Relaxed structures from a DFT study of the etch step CCl4(g) → CCl3 (on 2 Ti) + Cl (on 1 Ti), where the CCl3 is held only through its Cl, with no bond from its C to the surface (CCl4 breaking its C-Cl bond) on bare tetragonal SrTiO3(001), TiO2-ended

They can include metastable forms and reference structures, such as a clean host or a free molecule. Learned potentials proposed many of the starting structures, and made any amorphous part.

A slab (CCl4O64Sr16Ti24), relaxed in r2SCAN+rVV10 with the first 40 atoms held:
109
Lattice="11.0046 0 0 0 11.0046 0 0 0 25" pbc="T T F"
O 1.368 1.44 6.019
O 4.113 1.425 6.011
O 6.871 1.44 6.019
O 9.615 1.425 6.011
O 1.376 4.192 6.007
O 4.133 4.176 6
O 6.878 4.192 6.007
O 9.636 4.176 6
O 1.368 6.943 6.019
O 4.113 6.928 6.011
O 6.871 6.943 6.019
O 9.615 6.928 6.011
O 1.376 9.694 6.007
O 4.133 9.679 6
O 6.878 9.694 6.007
O 9.636 9.679 6
Ti 2.747 2.672 6.094
Ti 8.249 2.672 6.094
Ti 5.495 5.42 6.092
Ti 10.997 5.42 6.092
Ti 2.747 8.175 6.094
Ti 8.249 8.175 6.094
Ti 5.495 10.922 6.092
Ti 10.997 10.922 6.092
Sr -0.001 2.709 7.84
Sr 5.502 2.709 7.84
Sr 2.739 5.46 7.839
Sr 8.241 5.46 7.839
Sr -0.001 8.211 7.84
Sr 5.502 8.211 7.84
Sr 2.739 10.963 7.839
Sr 8.241 10.963 7.839
O 5.492 0.015 7.94
O 10.994 0.015 7.94
O 2.755 2.787 7.94
O 8.258 2.787 7.94
O 5.492 5.518 7.94
O 10.994 5.518 7.94
O 2.755 8.29 7.94
O 8.258 8.29 7.94
O 1.496 1.284 9.867
O 7.001 1.286 9.878
O 4.25 1.526 9.891
O 9.753 1.532 9.887
Ti 2.739 2.671 9.904
Ti 8.243 2.67 9.893
O 1.256 4.042 9.903
O 6.761 4.037 9.896
O 4.01 4.278 9.929
O 9.51 4.284 9.92
Ti 5.479 5.426 9.906
Ti 10.976 5.43 9.893
O 1.498 6.791 9.869
O 7.005 6.791 9.864
O 4.246 7.033 9.894
O 9.754 7.035 9.89
Ti 2.741 8.172 9.89
Ti 8.241 8.174 9.892
O 1.253 9.543 9.898
O 6.758 9.541 9.895
O 4.005 9.782 9.917
O 9.508 9.785 9.92
Ti 5.472 10.929 9.893
Ti 10.98 10.931 9.892
O 5.525 0.018 11.849
O 2.735 2.718 11.85
O 8.26 2.739 11.849
O 5.554 5.551 11.844
O 0.024 0.038 11.854
Sr 5.469 2.736 11.943
Sr 10.977 2.736 11.948
O 0.025 5.548 11.852
Sr 2.718 5.479 11.948
O 2.734 8.245 11.852
Sr 5.475 8.234 11.946
O 8.247 8.242 11.853
Sr 10.973 8.241 11.946
Sr 8.218 10.98 11.948
Sr 8.213 5.481 11.951
Sr 2.716 10.992 11.95
Ti 2.659 2.742 13.718
Ti 8.172 2.739 13.693
O 4.176 4.133 13.686
Ti 5.417 5.501 13.71
Ti 10.92 5.505 13.692
Ti 8.168 8.243 13.7
Ti 2.672 8.259 13.694
Ti 5.427 11 13.691
Ti 10.922 11.001 13.698
O 1.422 1.383 13.824
O 4.173 1.356 13.775
O 6.92 1.38 13.795
O 9.672 1.369 13.793
O 1.425 4.125 13.76
O 6.937 4.122 13.768
O 9.686 4.128 13.764
O 1.423 6.887 13.841
O 4.171 6.869 13.764
O 6.927 6.885 13.817
O 9.672 6.873 13.79
O 1.429 9.636 13.78
O 4.18 9.618 13.768
O 6.933 9.631 13.782
O 9.686 9.627 13.764
Cl 2.596 5.66 16.371
Cl 3.376 2.868 16.507
Cl 5.412 4.98 16.522
C 3.746 4.543 17.048
Cl 3.717 4.56 18.813

A slab (CCl4O64Sr16Ti24), relaxed in r2SCAN+rVV10 with the first 40 atoms held:
109
Lattice="11.0046 0 0 0 11.0046 0 0 0 25" pbc="T T F"
O 1.368 1.44 6.019
O 4.113 1.425 6.011
O 6.871 1.44 6.019
O 9.615 1.425 6.011
O 1.376 4.192 6.007
O 4.133 4.176 6
O 6.878 4.192 6.007
O 9.636 4.176 6
O 1.368 6.943 6.019
O 4.113 6.928 6.011
O 6.871 6.943 6.019
O 9.615 6.928 6.011
O 1.376 9.694 6.007
O 4.133 9.679 6
O 6.878 9.694 6.007
O 9.636 9.679 6
Ti 2.747 2.672 6.094
Ti 8.249 2.672 6.094
Ti 5.495 5.42 6.092
Ti 10.997 5.42 6.092
Ti 2.747 8.175 6.094
Ti 8.249 8.175 6.094
Ti 5.495 10.922 6.092
Ti 10.997 10.922 6.092
Sr -0.001 2.709 7.84
Sr 5.502 2.709 7.84
Sr 2.739 5.46 7.839
Sr 8.241 5.46 7.839
Sr -0.001 8.211 7.84
Sr 5.502 8.211 7.84
Sr 2.739 10.963 7.839
Sr 8.241 10.963 7.839
O 5.492 0.015 7.94
O 10.994 0.015 7.94
O 2.755 2.787 7.94
O 8.258 2.787 7.94
O 5.492 5.518 7.94
O 10.994 5.518 7.94
O 2.755 8.29 7.94
O 8.258 8.29 7.94
O 4.235 7.016 9.839
O 1.454 1.291 9.881
O 6.976 1.315 9.865
O 4.234 1.485 9.868
O 9.723 1.503 9.86
Ti 8.256 2.667 9.883
O 1.271 4.068 9.905
O 4.039 4.259 9.912
O 9.52 4.253 9.898
Ti 5.472 5.443 9.92
Ti 10.966 5.44 9.884
O 1.475 6.814 9.903
O 6.98 6.813 9.885
O 9.733 7.002 9.857
Ti 2.759 8.166 9.918
Ti 8.238 8.193 9.878
O 6.793 9.559 9.919
O 4.031 9.751 9.918
O 9.538 9.75 9.884
Ti 10.995 10.94 9.884
Ti 5.449 10.959 9.885
Ti 2.729 2.693 9.968
O 6.779 4.079 9.991
O 1.288 9.559 9.979
O 5.524 0.04 11.831
O 10.922 0.05 11.849
O 2.763 2.735 11.81
O 10.963 5.542 11.839
O 8.319 8.228 11.838
Sr 2.72 0.051 11.929
Sr 0.031 2.74 11.931
Sr 5.416 2.699 11.916
O 8.307 2.686 11.853
Sr 2.692 5.404 11.918
Sr 8.238 5.48 11.892
O 5.416 5.674 11.897
O 2.887 8.148 11.902
Sr 10.951 8.214 11.896
Sr 5.503 8.27 11.891
Sr 8.194 10.946 11.87
Ti 5.393 0.011 13.683
O 1.393 1.366 13.716
O 4.177 1.373 13.714
Ti 8.252 2.636 13.673
O 1.378 4.111 13.697
O 6.891 4.105 13.692
O 4.148 4.216 13.682
Ti 5.577 5.313 13.741
Ti 10.902 5.488 13.691
O 1.481 6.868 13.731
O 6.941 6.868 13.74
Ti 8.163 8.237 13.685
Ti 2.579 8.333 13.737
O 1.37 9.638 13.695
O 4.144 9.647 13.724
O 6.932 9.621 13.675
Ti 10.89 11.003 13.677
O 6.927 1.383 13.795
O 9.633 4.149 13.76
O 9.708 6.896 13.813
O 9.667 9.657 13.792
O 9.664 1.405 13.854
Ti 2.602 2.734 13.989
O 4.327 7.059 14.423
C 4.482 7.202 15.69
Cl 2.77 2.749 16.24
Cl 5.687 8.42 16.284
Cl 5.009 5.597 16.426
Cl 2.874 7.735 16.447
